Computed values

| Crystal | Case | Functional | Remark | Result |
|---|---|---|---|---|
| Si–N bond cleavage by aqueous NH2O⁻ in the silicon nitride cluster model SiF3-NHSiH3 | 3 further explicit waters, etchant at 1 mol/L, associative path | DLPNO-CCSD(T)/CBS//B3LYP-D4 plus ωB97M-V/SMD solvation | this method missed its lab check | Gibbs free energy of association of the separated reactants into the reactant complex at 25 °C -1.3 kJ/mol; Gibbs energy of activation for TS1 measured from the separated reactants (Si-N formation and H transfer, 25 °C) 18.8 kJ/mol; free energy of intermediate 1 (adduct) at 25 °C with respect to the separated reactants -43.4 kJ/mol; Gibbs energy of the second transition state relative to the separated reactants (Si-O forms and Si-N breaks, 25 °C) -13.2 kJ/mol; Gibbs free energy of the second intermediate (adduct) relative to the separated reactants at 25 °C -66.3 kJ/mol; G_rel of the 3rd TS (Si-O bond-forming step, T = 25 °C, zero at separated reactants) -22.1 kJ/mol |
| the aqueous cleavage of the Si-N bond of Si(OH)2F-NHSiH3 (a cluster model of silicon nitride) by H3PO4 | 3 further explicit waters, etchant at 1 mol/L, associative path | r2SCAN-D4/SMD//B3LYP-D4 | this method missed its lab check | Gibbs free energy of association of the separated reactants into the reactant complex at 25 °C 7.5 kJ/mol; Gibbs free energy of the first transition state (Si-O bond formation) relative to the separated reactants at 25 °C 26.4 kJ/mol; free energy of intermediate 1 (adduct) at 25 °C with respect to the separated reactants 13.9 kJ/mol; free energy of the hydrogen-transfer transition state TS2 with respect to the isolated reactants at 25 °C 21.3 kJ/mol; Gibbs free energy of the second intermediate (adduct) relative to the separated reactants at 25 °C -5.5 kJ/mol; free energy of the third transition state (Si-N bond breaking) with respect to the isolated reactants at 25 °C 13.1 kJ/mol |